## MgCd₂ZnO₄ in P3m1, Znᵢ[0] center, 32-atom cell, μi = μi(pure element)
DFT-LDA results
remark: doubtful: it includes the strain energy of another functional's geometry
formation energy: 0.37 eV

## MoPt, (100) surface slab, approximately 11 Å in thickness, {0001}-oriented in the parent hexagonal frame, rhenium in place of the outermost molybdenum
DFT-LDA results
density of states within about 0.2 eV of the Fermi level: 0.831 states/eV per atom

## Li₃InGa in R3m, (112̄0) surface plane, 6.8 Å thick film
GGA-PBEsol results
mean distance to the nearest neighbour: 2.726 Å
distance between the film's outermost nuclei: 5.117 Å
shortest distance between two atoms: 2.633 Å

## CsGeBrCl2 in Cm
SCAN results
remark: doubtful: it includes the strain energy of another functional's geometry
formation energy: -1.49 eV per atom